Simulation summary

| compound | space group | case | theory | remark | result |
|---|---|---|---|---|---|
| La6N3SeS2 | C2/m | (001) surface, ending in half a plane of Se over La | r2SCAN meta-GGA | - | tensile surface stress averaged over directions 0.6 N/m |
| Be2ZnSe3 | Cc | Zn antisite on the Se site, Wyckoff position 4a at (0.1, 0.42, 0.37), chemical potentials most favourable to the defect | r2SCAN with HSE06 band edges | further charges may be stable | formation energy with Fermi level in mid gap 3.54 eV |
| Ta9VO25 | I-4 | (100) surface, ending in O over Ta (out of TaO), O (out of TaO2), half a plane of O, TaO (out of TaO2), O (out of TaO) and O | r2SCAN meta-GGA | - | surface energy 1.18 J/m2 |
| ZrYSb | I4/mmm | (110) facet, Zr termination above YSb | r2SCAN+rVV10 | - | work function 3.45 eV |
| TaLiO2 | P6_3/mmc | (10-10) facet, Ta (out of TaO2) termination above 2 O (out of TaO2) and 2 Li | r2SCAN meta-GGA | - | tensile surface stress averaged over directions 3.0 N/m |
| TiBi2O5 | Pnma | (100) facet, O termination above O and Bi | r2SCAN meta-GGA | - | surface energy 0.73 J/m2 |
| α-Li3BO3 | - | Ce dopant on a Li site, Wyckoff position 4e at (0.01, 0.23, 0.48) | r2SCAN with HSE06 band edges | further charges may be stable | transition level above valence band (+3/+2) 1.13 eV; transition level below conduction band (+3/+2) 6.14 eV; transition level above valence band (+2/+1) 4.64 eV; transition level below conduction band (+2/+1) 2.63 eV; transition level above valence band (+1/0) 5.19 eV; transition level below conduction band (+1/0) 2.08 eV |
| Ga2PdMg3Y3 | P-62m | (10-10) facet, a half-occupied layer of Mg termination above YMgPd | r2SCAN meta-GGA | - | work function 3.40 eV |
| Mo2Se3S | P3m1 | - | r2SCAN+rVV10 | - | energy above hull 7 meV/atom; cohesive energy 4.67 eV/atom; density 6.39 g/cm³ |
| Cu7LaO12 | Im-3 | (211) facet, O termination above LaCu3 and, on the other side, O termination above O and O | r2SCAN meta-GGA | - | mean surface energy 1.41 J/m²; mean tensile surface stress averaged over directions -0.1 N/m |
| cubic spinel Al2ZnS4 | - | - | r2SCAN meta-GGA | - | nearest neighbours (Zn–S) 2.33 Å; nearest neighbours (Al–S) 2.41 Å |
| type-II clathrate Ge | Fd-3m | interstitial Cu, in the growth that favours it most | r2SCAN with HSE06 band edges | - | formation energy with Fermi level at valence band top (charge +1) -0.11 eV; formation energy with Fermi level at valence band top (charge 0) 1.29 eV; formation energy with Fermi level at valence band top (charge -1) 3.48 eV |
| GdOI | P4/nmm | - | r2SCAN+rVV10 | - | nearest neighbours (Gd–O) 2.28 Å; nearest neighbours (Gd–I) 3.37 Å |
| BiY2O2 | I4/mmm | dilute Ir impurity | r2SCAN meta-GGA | it replaces Bi | heat of solution at saturation 2.03 eV; change of volume 4.4 Å³ per solute atom |
| stillwellite-type BaBPO5 | - | neutral B vacancy, B-rich | r2SCAN meta-GGA | - | formation energy 9.19 eV |
| W3Ta | Fm-3m | (100) facet, a half-occupied layer of TaW termination above 2 W | r2SCAN meta-GGA | - | tensile surface stress averaged over directions 2.9 N/m |
| Hg7K2 | P-3m1 | (0001) facet, Hg termination above K and, on the other side, K termination above 3 Hg | r2SCAN meta-GGA | - | mean surface energy 0.26 J/m²; mean tensile surface stress averaged over directions 0.2 N/m |
| Mo2ZrO8 | P-3m1 | O vacancy, 2d (1/3, 2/3, z) with z = 0.62, growth limit where the defect's ΔHf is lowest | r2SCAN+rVV10 with HSE06 band edges | further charges may be stable; The perfect crystal gains by a distortion that a defect or a carrier set off in another calculation, so it is probably unstable at 0 K, and these numbers are for the undistorted form | formation energy with Fermi level at valence band top (charge 0) 3.04 eV |
| GaZnON | Pca2_1 | Ho dopant on a Zn site | HSE06 hybrid DFT | further charges may be stable; 4f levels left out | transition level above valence band (+1/0) 2.65 eV; transition level below conduction band (+1/0) 0.03 eV |
| In3AgP2Se2 | P-4m2 | Ni dopant on an In site, Wyckoff position 1d (0, 0, 0.5), growth conditions most favorable for the defect | r2SCAN+rVV10 with HSE06 band edges | further charges may be stable | formation energy with Fermi level at valence band top (charge -1) 2.50 eV; formation energy with Fermi level at valence band top (charge -2) 3.65 eV; formation energy with Fermi level at valence band top (charge -3) 5.22 eV |
| CuCa2O3 | Immm | neutral Cu vacancy, Cu-rich | r2SCAN meta-GGA | - | unrelaxed formation energy 3.14 eV; change of net moment 1 μB |
| SmK3As2S8 | C2/c | (11-1) facet, a half-occupied layer of K termination above a half-occupied layer of K, a half-occupied layer of K and 3 S | r2SCAN+rVV10 | - | surface energy 0.27 J/m2 |
| double perovskite WCoCa2O6 | - | (001) facet, a half-occupied layer of Ca2O2 termination above 2 O | r2SCAN+U | - | surface energy 1.36 J/m2 |
| BeHgS2 | Pna2_1 | S interstitial | r2SCAN with HSE06 band edges | - | zero phonon line (electron capture at charge +1) 1.78 eV; relaxation energy (electron capture at charge +1) 0.45 eV; mean phonon energy (electron capture at charge +1) 40 meV; classical barrier to nonradiative capture (electron capture at charge +1) 1.00 eV; emission peak if radiative (electron capture at charge +1) 1.33 eV; emission width at 300 K (electron capture at charge +1) 0.39 eV |
| EuBr2F | P63/mmc | - | r2SCAN+rVV10 | - | volume 24.5 Å³/atom |
| ZnCdTe2 | P-4m2 | In dopant on a Cd site, under the most favorable growth conditions for the defect | r2SCAN+rVV10 with HSE06 band edges | - | formation energy with Fermi level at valence band top (charge +1) -0.71 eV; formation energy with Fermi level at valence band top (charge -1) 2.77 eV |
| RuSi4P4 | P1 | S dopant on a P site, Wyckoff position 1a (0.16, 0.02, 0.32) | r2SCAN with HSE06 band edges | further charges may be stable | emission width at 300 K (hole capture at charge -1) 0.34 eV |
| defect chalcopyrite HgAl2Se4 | I-4 | Al vacancy, site 2b at 0 0 0.5 | HSE06 hybrid DFT | further charges may be stable | transition level above valence band (-1/-2) 1.44 eV; transition level below conduction band (-1/-2) 0.97 eV; transition level above valence band (-2/-3) 1.75 eV; transition level below conduction band (-2/-3) 0.66 eV |
| α-quartz SiO2 | - | defect pair of a F dopant on an O site and a Mg dopant on a Si site | PBE0 | the host may rearrange around F_O–Mg_Si(+1); the host may rearrange around Mg_Si(0) | binding energy (positive if they attract) (F_O(+1) + Mg_Si(0) → F_O–Mg_Si(+1)) 2.15 eV |
| Ru4Si3 | Pnma | ruthenium–silicon anti-site defect pair, charge: 0 | r2SCAN meta-GGA | - | energy to exchange two nearby atoms 1.76 eV |
| ZnBaS2 | Pnma | (101) facet, Ba termination above Zn | r2SCAN+rVV10 | - | calculated gap at face 1.92 eV |
| AlN | - | defect pair of a Ca dopant on an Al site and a Li dopant on an Al site | PBE0 | - | metastable transition level above valence band (0/-1) 2.06 eV; metastable transition level above valence band (-1/-2) 2.01 eV |